We ran DFT (PBEsol) on the AgTi2 (001) surface (I4/mmm, #139) (film thickness 12.1 Å) and found that its work function is 3.97 eV. When a neutral Pd-site vacancy in Ge2Pd2Sr (I4/mmm, #139) (simulation box of 25 atoms) is calculated with RPBE, the N(E) within ~0.4 eV of E_F is 0.551 states/eV per atom. We ran DFT (PBEsol) on HgZn2SeTe2 (P3m1) (remark: doubtful) and found that its elastic constant C44 is 17.23 GPa, its ν_VRH is 0.354, its longitudinal sound velocity v_l (polycrystalline) is 3.296 km/s, its transverse acoustic velocity v_T in polycrystalline form is 1.566 km/s and its Debye temperature derived from elastic moduli is 172.5 K. We ran PET-OMat-S (machine-learned potential) on ordered MnSi0.5Ge0.5 (P21, #4) (remark: without LO-TO splitting) and found that its highest Γ-point phonon frequency is 404 1/cm.